Simulation summary

[SCAN] FeNaO6Cl (#149): directionally averaged hole effective mass (harmonic mean) = 1.879 m_0, highest spin magnetic moment among all atomic sites = 1.629 Bohr magnetons
[HSE06] NiInO2 (#12): highest spin magnetic moment among all atomic sites = 0.970 Bohr magnetons
[PET-MAD-S 1.6 (machine-learned potential)] AlIn5P4As2 (#156): lowest zone-centre optic mode frequency (negative when imaginary) = 28.13 cm-1, mean phonon thermal conductivity κph at a temperature of 300 K = 13.69 W/(m K), lattice contribution to the thermal conductivity normal to the c axis at 300 K = 15.90 W/(m K), κph ∥ c at 300 K = 9.274 W/(m K), orientation-averaged phonon thermal conductivity at 300 K for isotopically pure material = 13.72 W/(m K)
[PBEsol] WZnSrO5 (#15): lowest zone-centre optic mode frequency (negative when imaginary) = -117.5 cm-1, ⟨ε∞⟩ = 4.861, n_avg (long-wavelength limit, mean over directions) = 2.205
[PET-MAD-S 1.6 (machine-learned potential)] Pt2CuAl (Cmmm) (remark: without LO-TO splitting): ω_max(Γ) = 271 cm-1
[r2SCAN] InTl3Ba4P4 (#8) (remark: doubtful): total (electronic + ionic) dielectric constant = 16.4
[r2SCAN] MoV4 (#166), at 12 GPa (remark: without LO-TO splitting): ω_max(Γ) = 289 cm-1
[r2SCAN] MgGeN2 (#122), -2.4% biaxial strain in the (110) plane: average volume per atom = 11.4 Å^3/atom
[r2SCAN] InHOSe (#11): lowest zone-centre optic mode frequency (negative when imaginary) = 61.93 cm-1, ⟨ε∞⟩ = 5.022, n_avg (long-wavelength limit, mean over directions) = 2.241
[HSE06] NbRuPdCu (Pmmm): computed energy gap = 0.00 eV
[HSE06] PbBi3Zr4La4 (#107): formation energy per atom = -0.70 eV atom⁻¹
[SevenNet-0 (machine-learned potential)] CdZn3Se3Te (P3m1): average volume per atom = 26.5 Å^3/atom
[PBEsol] AlGa2InO6 (#1): bulk modulus B0 = 182 GPa
[PBEsol] Co2VTaSb2 (#115) (remark: without LO-TO splitting): ω_max(Γ) = 263 cm-1
[PBEsol] ThAgLiRb2O4 (#8): lowest zone-centre optic mode frequency (negative when imaginary) = 57.87 cm-1
[PET-OMat-S (machine-learned potential)] Zn3Hg4CdTe8 (#156): bulk modulus B0 = 36 GPa
[PBEsol] Al2FeMn (#225) (remark: without LO-TO splitting): ω_max(Γ) = 353 cm-1
[HISS] Hg5Se4Te (#160), on the lattice of Cd5Se4Te: computed energy gap = 0.00 eV
[HSE06] Cu2BaP4 (#70) (remark: without LO-TO splitting): ω_max(Γ) = 467 cm-1
[PBEsol] Al4V4NbTa3 (#25): density of states within about 0.4 eV of the Fermi energy = 0.846 states/eV per atom, G_Hill = 97.74 GPa, Young's modulus (Voigt–Reuss–Hill average) = 248.4 GPa, maximum zone-centre phonon frequency ω_max of the modelled cell = 525.0 cm-1, E_mix (ref. TaVAl and NbVAl, both Imma) = 1.047 meV per atom, ν (Hill average) = 0.271
[PBEsol] AgAlS2 (P-4m2), at 1.5 GPa: total (electronic + ionic) dielectric constant = 8.2
[SCAN+rVV10] NbAlO4 (#119), started as I-4m2: directionally averaged hole effective mass (harmonic mean) = 2.780 m_0
[r2SCAN] Mg3HgS2Se2 (#25): calculated density = 4.080 g/cm^3, mean NN distance = 2.505 Å, cell parameter a = 4.159 Å, lattice parameter b = 4.169 Å, cell parameter along the c axis = 11.63 Å, average nearest-neighbor distance at the 4-coordinate Mg site = 2.517 Å
[MACE-MPA-0 (machine-learned potential)] Hf3SnO8 (P2): E_mix (ref. SnO2 and HfO2, both Pbcn) = 20.30 meV per atom